Computed values

Compound & Space group & Functional & Result \\
\hline
orthorhombic lead metavanadate (PbV$_{2}$O$_{6}$) & C222, no. 21 & HISS & average volume per atom 15 Å3/atom \\
cubic ordered Zr$_{0.25}$Ti$_{0.75}$C & Pm$\bar{3}$m, no. 221 & PBEsol & average volume per atom 11 Å3/atom \\
tetragonal NiPt$_{5}$Co$_{2}$ & I4/mmm, no. 139 & PBEsol & bulk modulus K 260 GPa \\
tetragonal CaMg$_{2}$NSb & P4/mmm, no. 123 & HSE06 & lattice parameter a 4.386 Å; lattice parameter c 4.814 Å; density 4.024 g/cc; mean nearest-neighbour (NN) spacing 2.418 Å \\